First-principles data

| Formula | Symmetry | Functional | Remark | Enthalpy of mixing ΔH_mix from the I-42d end members Mg2SSe and Zn2SSe [meV atom⁻¹] |
|---|---|---|---|---|
| Zn3MgS2Se2 | C2, #5 | DFT-LDA | - | 14.59 |
| Mg3ZnS2Se2 | C2 | HSE06 hybrid DFT | doubtful: it includes the strain energy of another functional's geometry | 6.339 |